First-principles data

transition-state theory on ωB97M-V//r2SCAN+rVV10 predicts that the reaction O-H* + Ru(PhEt)(Et-chd) → O-Ru(PhEt)(Et-chd·H)* (Ru(PhEt)(Et-chd) = (1-ethyl-1,4-cyclohexadiene)(ethylbenzene)ruthenium) on amorphous SiO2 with 4.1 OH per nm² (1.45 nm² cell, gas at 10 Pa) (remark: r2SCAN+rVV10 missed its lab check on sticking probabilities; a higher saddle may lie on the way; a lower path may exist; an approximate top, which may be no true saddle; one patch of a glass that a learned potential made; the adsorbed and transition states count from slightly different forms of the surface; the slab has a lower form) has an Arrhenius activation energy referenced to the adsorbed state at 250 °C of 0.45 eV, a decadic logarithm of the rate coefficient in s⁻¹ for reaction out of the adsorbed state at 250 °C of 8.3 and a log10 of the one-way (forward) rate per site in s⁻¹ at 250 °C, with no reverse reaction of 4.1.
HSE06 on r2SCAN geometries predicts that an O atom (bonded to 1 In, 1 Ga and 2 Zn at 1.90 to 2.16 Å) in amorphous indium gallium zinc oxide with an atomic ratio of In:Ga:Zn = 1:3:2 (defect-free, melt-quenched sample 5) (remark: such values missed their lab check; a learned potential made the glass) has a ¹⁷O NMR quadrupolar coupling parameter C_Q of 3.13 MHz.
r2SCAN meta-GGA gives an H atom (neighbours Ga at 1.55 Å (which has 3 O); nearest O at 2.73 and 2.74 Å) at an O vacancy holding one H (charge 0; as H on metal; the missing O was bonded to 2 In and 1 Ga; nearest metals Ga at 1.7 Å, In at 2.6 Å, Ga at 2.9 Å, Zn at 3.2 Å and Ga at 3.5 Å) in low-density non-crystalline InGaZnO4 (mass density 5.53 g/cm³) (remark: not checked against measurements; a learned potential made the glass; it may ionize in a larger cell; this form is never the stable one in HSE06) an isotropic ¹H HFCC of 14.6 MHz, a ¹H hyperfine coupling tensor principal component (smallest in magnitude) of 13.6 MHz, a principal ¹H hyperfine coupling constant of intermediate magnitude of 14.3 MHz and a ¹H hyperfine coupling tensor principal component (largest in magnitude) of 15.8 MHz.
r2SCAN with a full core hole predicts that an O atom (neighbours In at 2.16 Å (which has 5 O), In at 2.16 Å (5 O), In at 2.17 Å (5 O), In at 2.24 Å (7 O)) in a-In2O3 (defect-free, quenched sample 1, rearranged to a lower-energy structure, broadened by 1 eV, energy axis aligned to the experimental ZnO peak) (remark: not checked against measurements; a learned potential made the glass) has an O K-edge absorption intensity at the top of peak 1 of 3 (as a cross section) of 1.25 Mb, an oxygen K-edge photoabsorption cross section at peak 2 of 3 of 0.72 Mb and a peak absorption cross section σ_peak at the oxygen K edge (3rd peak out of 3) of 0.37 Mb.
r2SCAN+rVV10 predicts that the reaction H2 → H* + H* (dissociative adsorption) on adsorbate-free W(110) (1.13 nm² supercell) has a ΔZPE‡ (transition state minus adsorbed state) of -0.11 eV, a ΔE_ZPE of the TS with respect to the separated reactants of -0.03 eV, a ZPE correction to the adsorption energy of the unreacted adsorbed state of 0.08 eV and a difference in zero-point energy between the product and the separated reactants (product minus reactants) of 0.08 eV.
r2SCAN meta-GGA gives an O atom (bonded to 1 In and 4 Zn; 3.98 Å from the defect) at an O vacancy holding one H (charge +1; as H on metal; the missing O was bonded to 1 In and 3 Zn; nearest metals Zn at 1.9 Å, Zn at 2.0 Å, In at 2.3 Å, Zn at 2.4 Å and Zn at 3.1 Å) in amorphous In-Zn-O with In:Zn = 1:3 (remark: not checked against measurements; a learned potential made the glass; without the cell's charged background, about 0.2 eV higher per unit of positive charge; with the core hole its sign may differ) an initial-state contribution to the O 1s binding energy shift from the average over O atoms in the defect-free film of -0.13 eV and an initial-state O 1s core-level shift (CLS) from the same atom's binding energy in the pristine structure of 0.01 eV.
ωB97M-V//ωB97X-D3(BJ) predicts that gaseous WBr (name: tungsten monobromide) (remark: not checked against measurements; includes a large, rough spin-orbit shift) has a vertical ionization energy of 7.96 eV, an adiabatic ionization potential of 7.81 eV and a vertical electron affinity EA_v of 1.68 eV.
DFT (PBEsol) predicts that a coherent epitaxial Ir layer on clean TiN(100) (remark: the same calculation in r2SCAN+rVV10 missed its lab check on wetting) has an energy change per atom on transferring metal from its unstrained bulk to monolayer 1 (negative when it wets) of 1.71 eV, a film growth energy per atom for monolayer 2, referenced to the relaxed bulk metal of 0.40 eV, a film growth energy per atom for monolayer 3, referenced to the relaxed bulk metal of 0.30 eV, a change in surface energy on adding the first monolayer, relative to the bulk metal of 3.07 J/m^2 and a first-layer binding energy per atom with respect to isolated gas-phase atoms (positive if bound) of 6.67 eV.
scalar-relativistic r2SCAN gives an isolated system of one neutral gallium atom and one neutral ruthenium atom (lowest electronic state found, unrestricted calculation) a ⟨S²⟩ at 1.3 Å of 0.75, a ⟨S²⟩ at 1.4 Å of 0.75, a ⟨S²⟩ at 1.5 Å of 0.87, a ⟨S²⟩ at 1.6 Å of 0.94, a ⟨S²⟩ at 1.8 Å of 1.11 and a ⟨S²⟩ at 2 Å of 1.31.
r2SCAN-D4//ωB97X-D3(BJ) gives gaseous Si(CF3)4 (name: tetrakis(trifluoromethyl)silane) (remark: not checked against measurements; the ion is at best metastable) an adiabatic ionization potential of 11.20 eV.
DD-r2SCAN gives a hydrogen–carbon defect pair (H_{i}–C_{O}) in alpha-aluminum oxide in R-3c, no. 167 (most stable geometry for each charge state) (remark: not checked against measurements) a (+1/0) donor level above the valence band of 3.39 eV, a rate of change with pressure of ET − EV for the (+1/0) level of -4 meV/GPa and a pressure derivative of the (+1/0) level depth below the conduction-band minimum of 55 meV/GPa.
HSE06 hybrid DFT gives interstitial Al in rutile TiO2 in P42/mnm (remark: a lower state may be missing; this method missed its lab check on levels) a zero-phonon transition energy for hole capture by the q = +2 defect of 3.13 eV, a Franck–Condon relaxation energy on hole trapping by the +2 charge state of 0.91 eV, an avg. phonon energy (h⁺ capture at q = +2) of 80 meV, a Huang–Rhys factor S (lower bound, hole capture, q = +2) of 11.4, a classical NMP hole-capture barrier (initial charge state +2) of 1.35 eV and a peak emission energy Eem for hole capture at charge +2 (if radiative) of 2.22 eV.